[r2SCAN] Ti4NbRh5 in P4/mmm: plasma frequency ω_p = 3.89 eV, Fermi-surface rms average of v_F = 3.70 ×10⁵ m/s, figure of merit ρ_0λ = 14.4 ×10⁻¹⁶ Ω m², min. plasma freq. = 2.35 eV, largest principal plasma frequency = 4.47 eV, resistivity scaling figure of merit ρλ for the best axis = 11.2 ×10⁻¹⁶ Ω m²
[r2SCAN] La2Pd3SnGe4 in P-4m2: plasma frequency ω_p = 3.89 eV, Fermi-surface rms average of v_F = 6.35 ×10⁵ m/s, figure of merit ρ_0λ = 22.5 ×10⁻¹⁶ Ω m², min. plasma freq. = 1.71 eV, largest principal plasma frequency = 4.60 eV, resistivity scaling figure of merit ρλ for the best axis = 16.5 ×10⁻¹⁶ Ω m²
[r2SCAN] ScMgNiRh in P4mm: plasma frequency ω_p = 3.33 eV, Fermi-surface rms average of v_F = 4.80 ×10⁵ m/s, figure of merit ρ_0λ = 23.2 ×10⁻¹⁶ Ω m², min. plasma freq. = 2.65 eV, largest principal plasma frequency = 4.38 eV, resistivity scaling figure of merit ρλ for the best axis = 13.7 ×10⁻¹⁶ Ω m²
[r2SCAN] CaCrFeP2 in I-4m2: plasma frequency ω_p = 1.60 eV, Fermi-surface rms average of v_F = 2.96 ×10⁵ m/s, figure of merit ρ_0λ = 61.9 ×10⁻¹⁶ Ω m², min. plasma freq. = 0.73 eV, largest principal plasma frequency = 1.89 eV, resistivity scaling figure of merit ρλ for the best axis = 45.1 ×10⁻¹⁶ Ω m²
[r2SCAN] Zr6C4P in Cmcm: plasma frequency ω_p = 2.49 eV, Fermi-surface rms average of v_F = 4.35 ×10⁵ m/s, figure of merit ρ_0λ = 36.2 ×10⁻¹⁶ Ω m², min. plasma freq. = 1.42 eV, largest principal plasma frequency = 2.98 eV, resistivity scaling figure of merit ρλ for the best axis = 26.9 ×10⁻¹⁶ Ω m²
[r2SCAN] La5Ir2Ag in I4/mcm: plasma frequency ω_p = 2.36 eV, Fermi-surface rms average of v_F = 2.48 ×10⁵ m/s, figure of merit ρ_0λ = 24.3 ×10⁻¹⁶ Ω m², min. plasma freq. = 2.27 eV, largest principal plasma frequency = 2.41 eV, resistivity scaling figure of merit ρλ for the best axis = 23.7 ×10⁻¹⁶ Ω m²
[r2SCAN] La8CoRu2 in C2/m: plasma frequency ω_p = 2.00 eV, Fermi-surface rms average of v_F = 2.25 ×10⁵ m/s, figure of merit ρ_0λ = 29.9 ×10⁻¹⁶ Ω m², min. plasma freq. = 1.65 eV, largest principal plasma frequency = 2.33 eV, resistivity scaling figure of merit ρλ for the best axis = 23.0 ×10⁻¹⁶ Ω m²
[r2SCAN] Ta2NiRu in I4/mmm: plasma frequency ω_p = 5.59 eV, Fermi-surface rms average of v_F = 5.34 ×10⁵ m/s, figure of merit ρ_0λ = 9.02 ×10⁻¹⁶ Ω m², min. plasma freq. = 4.17 eV, largest principal plasma frequency = 6.17 eV, resistivity scaling figure of merit ρλ for the best axis = 7.38 ×10⁻¹⁶ Ω m²
[r2SCAN] Ti3Ta2Rh in Cmmm: plasma frequency ω_p = 3.32 eV, Fermi-surface rms average of v_F = 2.60 ×10⁵ m/s, figure of merit ρ_0λ = 13.0 ×10⁻¹⁶ Ω m², min. plasma freq. = 2.81 eV, largest principal plasma frequency = 3.61 eV, resistivity scaling figure of merit ρλ for the best axis = 11.0 ×10⁻¹⁶ Ω m²
[r2SCAN] V3W13 in Amm2: plasma frequency ω_p = 6.12 eV, Fermi-surface rms average of v_F = 7.74 ×10⁵ m/s, figure of merit ρ_0λ = 11.5 ×10⁻¹⁶ Ω m², min. plasma freq. = 6.11 eV, largest principal plasma frequency = 6.13 eV, resistivity scaling figure of merit ρλ for the best axis = 11.4 ×10⁻¹⁶ Ω m²
[r2SCAN+rVV10] PuAs in Fm-3m: plasma frequency ω_p = 1.68 eV, Fermi-surface rms average of v_F = 3.90 ×10⁵ m/s, figure of merit ρ_0λ = 73.2 ×10⁻¹⁶ Ω m²
[r2SCAN] Y3ScIr8 in R3m: plasma frequency ω_p = 2.55 eV, Fermi-surface rms average of v_F = 2.77 ×10⁵ m/s, figure of merit ρ_0λ = 23.7 ×10⁻¹⁶ Ω m², min. plasma freq. = 2.51 eV, largest principal plasma frequency = 2.58 eV, resistivity scaling figure of merit ρλ for the best axis = 23.3 ×10⁻¹⁶ Ω m²
[r2SCAN] SrAgZn2 in R3m: plasma frequency ω_p = 6.08 eV, Fermi-surface rms average of v_F = 8.28 ×10⁵ m/s, figure of merit ρ_0λ = 12.1 ×10⁻¹⁶ Ω m², min. plasma freq. = 3.44 eV, largest principal plasma frequency = 7.04 eV, resistivity scaling figure of merit ρλ for the best axis = 9.38 ×10⁻¹⁶ Ω m²
[r2SCAN] YZr in Pmmn: plasma frequency ω_p = 2.57 eV, Fermi-surface rms average of v_F = 2.53 ×10⁵ m/s, figure of merit ρ_0λ = 20.5 ×10⁻¹⁶ Ω m², min. plasma freq. = 1.74 eV, largest principal plasma frequency = 3.29 eV, resistivity scaling figure of merit ρλ for the best axis = 12.9 ×10⁻¹⁶ Ω m²
[r2SCAN] CaPdAg4 in F-43m: plasma frequency ω_p = 5.36 eV, Fermi-surface rms average of v_F = 8.87 ×10⁵ m/s, figure of merit ρ_0λ = 15.4 ×10⁻¹⁶ Ω m²
[r2SCAN] orthorhombic YPdAl: plasma frequency ω_p = 3.48 eV, Fermi-surface rms average of v_F = 4.52 ×10⁵ m/s, figure of merit ρ_0λ = 19.8 ×10⁻¹⁶ Ω m², min. plasma freq. = 2.77 eV, largest principal plasma frequency = 3.93 eV, resistivity scaling figure of merit ρλ for the best axis = 16.7 ×10⁻¹⁶ Ω m²